Simulation summary

Compound & Symmetry & Theory & Atomic volume [A^3/atom] \\
\hline
tetragonal WMoO6 & P4mm & PBEsol & 14 \\
FeCo3 & Pmmm & PET-OMat-S (machine-learned potential) & 11 \\